Calculated properties

## Sc$_{8}$Rb$_{9}$O$_{16}$ (010) in Cmmm
r²SCAN+rVV10 results
E$_{vac}$ − E$_{F}$: 2.42 eV

## AlTaHf$_{2}$C$_{2}$ in P6$_{3}$/mmc
DFT (r2SCAN) results
formation energy per atom: -0.81 eV/atom

## CsNi3In5 in P6/mmm
r²SCAN+rVV10 results
shear modulus: 23 GPa
tensile modulus: 58 GPa

## Ag$_{2}$Y$_{5}$ (201) in C2/c
DFT (r2SCAN) results
γ$_{surf}$: 1.13 J/m^2